Calculated properties

optPBE-vdW predicts that a (1 1 0) slab of tetragonal calcium tin sulfide (CaSn₂S₃) (I4/mmm, No. 139) (11.4 Å thick layer) (remark: doubtful: it includes the strain energy of another functional's geometry) has a surface energy of 0.29 J/m2.
WC predicts that the (11-20) surface of Hf3ZrBi2As2 (P3m1) (9.8 Å film) (remark: doubtful: it includes the strain energy of another functional's geometry) has a surface energy of 1.56 J/m2.
PET-OMAD-S (machine-learned potential) predicts that a (0 1 0) slab of monoclinic gold silver bismuth selenide (AuAgBiSe₃) (P2₁/m, No. 11) (8.2 Å thick layer) has a surface energy of 0.17 J/m2.
HSE06 predicts that a (1 1 0) slab of tetragonal Ta-Au-Cu compound TaAu₂Cu (P4/mmm, No. 123) (4.1 Å thick layer) (remark: doubtful: it includes the strain energy of another functional's geometry) has a surface energy of 1.60 J/m2.